Computed values

a-SiO₂ (4.1 F/nm²), etch step (*O)2SiF2 + COF2(g) → (*O)SiF3 + *OCOF (COF2 breaking the Si-O back bond; once the site has reacted with 1 HF), cleavage of the 1.60 Å bond of the Si initially coordinated by F at 1.56 and 1.57 Å and O at 1.60 and 1.60 Å, cell area 1.45 nm² | r2SCAN+rVV10 (remark: one patch of a glass that a learned potential made; one site of one small amorphous model; the surface is metastable, as it has a lower form) | Si-F distance at the transition state (a bond that the reaction forms) 1.81 Å | O-C distance at the transition state (a bond that the reaction forms) 1.75 Å | scissile F–C bond length in the transition structure 1.71 Å | scissile Si–O bond length in the transition structure 1.74 Å | lower limit on the imaginary-mode frequency νi at the saddle point 297 1/cm